Simulation summary

* B1 MgO, defect pair of a F substitutional on O and the Mg vacancy, charge +2, spin 3/2, about C2v symmetry, nucleus: O with 6 Mg at 2.04 to 2.14 Å, 2.95 Å from the atom with the most spin, mean of 2 alike: PBEsol on HSE06 geometries (remark: HSE06, which gave the structure, may spread the hole too far) isotropic hyperfine interaction with the oxygen-17 nucleus -0.36 MHz, uniaxial hyperfine constant b of the oxygen-17 nucleus (A∥ = a + 2b) -2.23 MHz, CQ(¹⁷O) -0.68 MHz, local spin population from Voronoi analysis 0.043 electrons
* o-HfO2 in Pca21, No. 29, defect pair of a La substitutional on Hf and a Zr substitutional on Hf, charge 0, spin 1/2, about C1 symmetry, nucleus: O with 1 O at 2.08 Å, 2 Hf at 2.09 to 2.10 Å and 1 La at 2.32 Å, with the most spin: r2SCAN on HSE06 geometries (remark: a lower, rearranged state exists; the electron may be partly the host's own; in a test radical the isotropic part was over 25% off the all-electron value) isotropic hyperfine interaction with the oxygen-17 nucleus -80.7 MHz, uniaxial hyperfine constant b of the oxygen-17 nucleus (A∥ = a + 2b) -81.2 MHz
* HfZrO4 in Pc, Al on Zr's site next to Ti on Hf's site, polar orthorhombic phase, Hf and Zr in alternate (001) planes, charge -2, spin 1/2, about C1 symmetry, nucleus: O with 1 Al at 1.91 Å, 1 Hf at 2.06 Å and 1 Zr at 2.18 Å, 2.79 Å from the atom with the most spin: PBEsol on HSE06 geometries isotropic hyperfine interaction with the oxygen-17 nucleus -2.81 MHz, uniaxial hyperfine constant b of the oxygen-17 nucleus (A∥ = a + 2b) -0.77 MHz, CQ(¹⁷O) -1.59 MHz, local spin population from Voronoi analysis 0.005 electrons
* alpha-Al2O3 in R-3c, Y on Al's site next to Zn on Al's site, charge +1, spin 1, about C1 symmetry, nucleus: O with 2 Al at 1.89 to 1.91 Å, 1 Zn at 2.05 Å and 1 Y at 2.12 Å, 2.61 Å from the atom with the most spin: PBEsol on HSE06 geometries isotropic hyperfine interaction with the oxygen-17 nucleus -24.9 MHz, uniaxial hyperfine constant b of the oxygen-17 nucleus (A∥ = a + 2b) -17.2 MHz, local spin population from Voronoi analysis 0.263 electrons
* HfSiO4 in I41/amd, No. 141, defect pair of a Ti substitutional on Hf and H in an interstitial position, charge 0, spin 1/2, about C1 symmetry, nucleus: O with 1 Si at 1.61 Å, 1 Ti at 2.09 Å and 1 Hf at 2.21 Å, 2.09 Å from the atom with the most spin: DD-PBE0 on HSE06 geometries isotropic hyperfine interaction with the oxygen-17 nucleus 4.58 MHz, uniaxial hyperfine constant b of the oxygen-17 nucleus (A∥ = a + 2b) -2.26 MHz, CQ(¹⁷O) 3.03 MHz, local spin population from Voronoi analysis 0.021 electrons
* monoclinic ZrO2, defect pair of a Ti substitutional on Zr and an Y substitutional on Zr, charge 0, spin 1/2, about C1 symmetry, nucleus: O with 3 Zr at 2.05 to 2.17 Å, 2.7 Å from the atom with the most spin: HSE06 hybrid DFT (remark: a lower, rearranged state exists) isotropic hyperfine interaction with the oxygen-17 nucleus -5.16 MHz, uniaxial hyperfine constant b of the oxygen-17 nucleus (A∥ = a + 2b) -6.30 MHz, CQ(¹⁷O) -0.53 MHz, EFG asymmetry parameter η 0.47, local spin population from Voronoi analysis 0.035 electrons, s contribution to the site's PAW-sphere spin magnetisation 0.001 electrons
* bixbyite In2O3, defect pair of a Hf substitutional on In and an O self-interstitial, charge 0, spin 1/2, on the In site with 6 O at a mean 2.19 Å, about C1 symmetry, nucleus: O with 1 Hf at 2.07 Å, 1 O at 2.09 Å and 2 In at 2.09 to 2.19 Å, 2.09 Å from the atom with the most spin: DD-PBE0 on HSE06 geometries (remark: this charge is never the stable one) isotropic hyperfine interaction with the oxygen-17 nucleus -75.8 MHz, uniaxial hyperfine constant b of the oxygen-17 nucleus (A∥ = a + 2b) -64.7 MHz, CQ(¹⁷O) -3.83 MHz, local spin population from Voronoi analysis 0.390 electrons
* alpha-quartz SiO2 in P3221, No. 154, defect pair of a Hf substitutional on Si and a S substitutional on O, charge +1, spin 1/2, about C1 symmetry, nucleus: O with 2 Si at 1.60 to 1.62 Å, 3.05 Å from the atom with the most spin, the lower in isotropic coupling's size of 2 such: PBEsol on HSE06 geometries isotropic hyperfine interaction with the oxygen-17 nucleus -0.89 MHz, uniaxial hyperfine constant b of the oxygen-17 nucleus (A∥ = a + 2b) -5.44 MHz, CQ(¹⁷O) -4.96 MHz, local spin population from Voronoi analysis 0.033 electrons